[WC] Y2Sc2AlInN6 (space group P2/m, No. 10) (remark: doubtful: it includes the strain energy of another functional's geometry): alloy formation enthalpy from the P2/m parent compounds YScInN3 and YScAlN3 = 52.79 meV per atom
[DFT (PBE)] (11-20) LuY2Ni3Sb3 surface (space group P3m1, No. 156), 4.5 Å slab: surface energy = 1.16 J/m^2